Simulation summary

1. ZnW8N9 in R3m, large pair separation: DFT (PBEsol) (remark: doubtful: the cell, or its vacuum, may be too small for this result) interaction energy of the pair (negative for attraction) 0.096 eV